r2SCAN+rVV10 run on free-standing (111) slab of monoclinic (P21/c) Hf0.5Zr0.5O2 with 6 cation layers, Hf and Zr in alternate planes, bare, doped with 1 Sr for Hf and 1 O vacancy per 49 Å² cell, dopants in the outermost cation layer (remark: not checked against measurements) finished: avg. effective CN of Sr = 5.9, mean strontium bond length ⟨d⟩ = 2.543 Å, average net Bader charge per Sr atom = 1.64 e, shortest Sr–V_O distance = 1.98 Å, mean Δ(bond vector) far from dopants = 0.01 Å